{"compound": "RaFe2Se4", "space_group": "I4/m", "method": "r2SCAN+rVV10", "mean phonon frequency (Ra) [cm-1]": 44, "mean phonon frequency (Fe) [cm-1]": 218, "mean phonon frequency (Se) [cm-1]": 136}
{"compound": "skutterudite CeOs4P12", "method": "r2SCAN meta-GGA", "mean phonon frequency (Ce) [cm-1]": 87, "mean phonon frequency (Os) [cm-1]": 168, "mean phonon frequency (P) [cm-1]": 345}
{"compound": "Sc2S3", "space_group": "Fddd", "method": "r2SCAN meta-GGA", "mean phonon frequency (Sc) [cm-1]": 210, "mean phonon frequency (S) [cm-1]": 242}
{"compound": "Gd3NbO7", "space_group": "Pnma", "method": "r2SCAN meta-GGA", "mean phonon frequency (Gd) [cm-1]": 131, "mean phonon frequency (Nb) [cm-1]": 257, "mean phonon frequency (O) [cm-1]": 401}
{"compound": "Nb7Ni6", "space_group": "R-3m", "method": "r2SCAN meta-GGA", "mean phonon frequency (Nb) [cm-1]": 165, "mean phonon frequency (Ni) [cm-1]": 201}
{"compound": "huntite-type neodymium ferroborate", "method": "r2SCAN+U", "mean phonon frequency (Nd) [cm-1]": 127, "mean phonon frequency (Fe) [cm-1]": 251, "mean phonon frequency (B) [cm-1]": 889, "mean phonon frequency (O) [cm-1]": 501}
{"compound": "RuAl6", "space_group": "Cmcm", "method": "r2SCAN meta-GGA", "mean phonon frequency (Ru) [cm-1]": 186, "mean phonon frequency (Al) [cm-1]": 251}
{"compound": "Ni3PdSi4", "space_group": "P2_1/m", "method": "r2SCAN meta-GGA", "mean phonon frequency (Ni) [cm-1]": 202, "mean phonon frequency (Pd) [cm-1]": 156, "mean phonon frequency (Si) [cm-1]": 301}
{"compound": "Sr2SiO3Cl2", "space_group": "I4/m", "method": "r2SCAN meta-GGA", "mean phonon frequency (Sr) [cm-1]": 126, "mean phonon frequency (Si) [cm-1]": 591, "mean phonon frequency (O) [cm-1]": 482, "mean phonon frequency (Cl) [cm-1]": 144}
{"compound": "AgMn2InS4", "space_group": "I-42m", "method": "r2SCAN meta-GGA", "mean phonon frequency (Ag) [cm-1]": 69, "mean phonon frequency (Mn) [cm-1]": 160, "mean phonon frequency (In) [cm-1]": 123, "mean phonon frequency (S) [cm-1]": 248}
{"compound": "BaCa2Se3", "space_group": "P-3m1", "method": "r2SCAN+rVV10", "mean phonon frequency (Ba) [cm-1]": 94, "mean phonon frequency (Ca) [cm-1]": 168, "mean phonon frequency (Se) [cm-1]": 123}
{"compound": "In2SnTeO8", "space_group": "Cmmm", "method": "r2SCAN meta-GGA", "mean phonon frequency (In) [cm-1]": 179, "mean phonon frequency (Sn) [cm-1]": 201, "mean phonon frequency (Te) [cm-1]": 257, "mean phonon frequency (O) [cm-1]": 458}
{"compound": "Co21Ga2B6", "space_group": "Fm-3m", "method": "r2SCAN meta-GGA", "mean phonon frequency (Co) [cm-1]": 212, "mean phonon frequency (Ga) [cm-1]": 155, "mean phonon frequency (B) [cm-1]": 497}
{"compound": "CaNiP2O7", "space_group": "P-1", "method": "r2SCAN+U", "mean phonon frequency (Ca) [cm-1]": 210, "mean phonon frequency (Ni) [cm-1]": 202, "mean phonon frequency (P) [cm-1]": 643, "mean phonon frequency (O) [cm-1]": 526}
{"compound": "NiSi", "space_group": "Pmmn", "method": "r2SCAN meta-GGA", "mean phonon frequency (Ni) [cm-1]": 199, "mean phonon frequency (Si) [cm-1]": 308}
{"compound": "BiTeSe", "space_group": "C2/m", "method": "r2SCAN+rVV10", "mean phonon frequency (Bi) [cm-1]": 71, "mean phonon frequency (Te) [cm-1]": 98, "mean phonon frequency (Se) [cm-1]": 124}
{"compound": "TmBi2O4Br", "space_group": "P4/mmm", "method": "r2SCAN meta-GGA", "mean phonon frequency (Tm) [cm-1]": 123, "mean phonon frequency (Bi) [cm-1]": 116, "mean phonon frequency (O) [cm-1]": 398, "mean phonon frequency (Br) [cm-1]": 86}
{"compound": "V2O3(SeO4)2", "space_group": "C2/c", "method": "r2SCAN meta-GGA", "mean phonon frequency (V) [cm-1]": 349, "mean phonon frequency (Se) [cm-1]": 334, "mean phonon frequency (O) [cm-1]": 457}
{"compound": "SrMo3(BO3)4", "space_group": "P1", "method": "r2SCAN+U", "mean phonon frequency (Sr) [cm-1]": 136, "mean phonon frequency (Mo) [cm-1]": 231, "mean phonon frequency (B) [cm-1]": 888, "mean phonon frequency (O) [cm-1]": 503}
{"compound": "LiMnFeO4", "space_group": "Imma", "method": "r2SCAN+U", "mean phonon frequency (Li) [cm-1]": 395, "mean phonon frequency (Mn) [cm-1]": 334, "mean phonon frequency (Fe) [cm-1]": 246, "mean phonon frequency (O) [cm-1]": 464}
{"compound": "AgGe2As3", "space_group": "Cc", "method": "r2SCAN meta-GGA", "mean phonon frequency [cm-1]": 159, "Debye temperature of the mean phonon frequency [K]": 305, "widest phonon gap [cm-1]": 0, "zero point energy [meV/atom]": 29.6, "isochoric specific heat at 298 K [J/(g K)]": 0.295}
{"compound": "C4H14O6P2Sn", "space_group": "P2_1/c", "method": "r2SCAN+rVV10", "mean phonon frequency (Sn) [cm-1]": 156, "mean phonon frequency (H) [cm-1]": 1591, "mean phonon frequency (C) [cm-1]": 677, "mean phonon frequency (P) [cm-1]": 574, "mean phonon frequency (O) [cm-1]": 486}
{"compound": "rubidium tetraphenylborate", "space_group": "I-42m", "method": "r2SCAN+rVV10", "mean phonon frequency (Rb) [cm-1]": 85, "mean phonon frequency (B) [cm-1]": 830, "mean phonon frequency (C) [cm-1]": 831, "mean phonon frequency (H) [cm-1]": 1650}
{"compound": "CaRh2O4", "space_group": "Pnma", "method": "r2SCAN meta-GGA", "mean phonon frequency (Ca) [cm-1]": 228, "mean phonon frequency (Rh) [cm-1]": 252, "mean phonon frequency (O) [cm-1]": 476}